Computed values

r2SCAN+rVV10 on rev-vdW-DF2 geometries gives an ordered monolayer of the carboxylic acid C8H8O2 (R-COOH → RCOO* + ½ H2, R = benzyl) on bare W(110) (4.04 molecules per nm², 2 per cell) (remark: this kind of calculation missed its lab check; such changes were mostly too negative) a work function shift ΔΦ on coating of -1.99 eV.

rev-vdW-DF2 predicts that SiH3CH3* on Si-terminated C54-TiSi2(111) with 3.7 preadsorbed N(CH3)2* per nm² (1.36 nm² surface supercell) has a C–H bond distance in the adsorbate of 1.10 Å, a C–Si bond distance in the adsorbate of 1.88 Å and a Si–H bond distance in the adsorbate of 1.49 Å.

r2SCAN on r2SCAN+rVV10 geometries predicts that a C atom (bonded to 3 H and N; one of 2 alike) of intact adsorbed HNMe2 on clean GaN(10-10) (1.01 nm⁻² coverage) has a Bader charge on C in the ground state of 0.32 e, a final-state Bader charge of C, including the core-hole charge of -0.79 e and an extra electrons in the adsorbate's Bader volumes with the core hole relative to the ground state (overestimate of charge transfer) of 0.17.

harmonic transition-state theory on optB88-vdW//rev-vdW-DF2 predicts that the reaction MoCp(CO)2(NO)* → Mo(CO)2(NO)* + (Cp)* on Mo(110) precovered with 4.6 NH per nm² (1.75 nm² cell) (remark: the same calculation in rev-vdW-DF2 missed its lab check on clean surfaces' barriers; the barrier may be far too high, as the path may not begin at the reactant's lowest pose; DFT didn't follow the whole path; may be too fast, as any rise to the separated fragments isn't counted) has a log₁₀ of the reaction probability per gas-surface collision at 300 °C, without blocking by the layer of 0.0.

rev-vdW-DF2 predicts that H2(ad) → 2 H(ad) on Ir(211) (EtCp precoverage: 2.2 nm⁻²) (1.82 nm² surface supercell) (remark: not checked against measurements) has a reaction energy with each species adsorbed separately of -1.19 eV.

r²SCAN gives an undercoordinated In with one dangling bond, two bonds to P and one to O near the interface of Al2O3-capped, In-terminated InP(001) (0.4 Å into the InP from interface 2, the lower cation-terminated (001) face of InP against Al2O3, total charge 0, reaction: In-H + H′2 → In-H′ + HH′) (remark: one path at one site in one model; not checked against measurements) an activation energy of the forward reaction of 0.63 eV.

HSE06 gives substitutional hafnium on the aluminum site paired with a vacant oxygen site in θ-aluminum oxide (charge 0, spin 1/2, on the Al site with 6 O at a mean 1.93 Å and the O site with 3 Al at a mean 1.79 Å, about Cs symmetry, nucleus: Al with 6 O at 1.86 to 2.02 Å, 3.21 Å from the atom with the most spin, mean of 2 alike) (remark: the isotropic part lacks core polarization) an isotropic component of the aluminum-27 hyperfine interaction of 10.9 MHz and an axial part b of the aluminum-27 hyperfine interaction (A∥ = A_iso + 2b) of 0.67 MHz.

PBE0-D3(BJ)/SMD//B3LYP-D4 predicts that the cleavage of the Si–Ge bond by aqueous OH⁻ in the Si(GeH3)(OH)2-GeH3 cluster model of SiGe (4 extra explicit H2O, [etchant] = 1 M, associative pathway) (remark: this method missed its lab check) has a ΔGRC relative to isolated reactants (T = 25 °C) of -23.7 kJ mol⁻¹, a Gibbs free energy change at 25 °C from the separated reactants to transition state 1 (Si-O bond-forming step) of 38.5 kJ mol⁻¹, a Gibbs energy change from the separated reactants to the first intermediate (adduct) at 25 °C of 7.8 kJ mol⁻¹, a ΔG(separated reactants → Int2) at 25 °C, with the bond cleaved and a new substituent on the central atom of -36.5 kJ mol⁻¹, a Gibbs energy ΔG of transition state 3 (hydrogen transfer step) with respect to infinitely separated reactants at 25 °C of -28.2 kJ mol⁻¹ and a ΔGPC relative to isolated reactants (T = 25 °C) of -95.4 kJ mol⁻¹.